{"compound": "water molecule taken up intact or as two OH groups by an amorphous oxide of indium, gallium and zinc in the atomic ratio 1:2:1", "system": "Fermi level at the conduction band minimum, against water vapour", "method": "r2SCAN", "remark": "a learned potential made the glass; not checked against measurements, and a related check on crystals missed; without dispersion", "standard deviation over sites beside voids of the formation energy, charge 0, as two hydroxyls [eV]": 0.30, "σ(E_f) over sites next to voids, molecular form, q = 0 [eV]": 0.24}
{"compound": "an interstitial N2 molecule in amorphous Ga-Zn oxide (Ga:Zn = 2:1)", "system": "Fermi level at the conduction band minimum, against N2 gas", "method": "r2SCAN", "remark": "a learned potential made the glass; not checked against measurements; without dispersion", "formation energy SD over void-adjacent sites (net charge 0) [eV]": 0.31}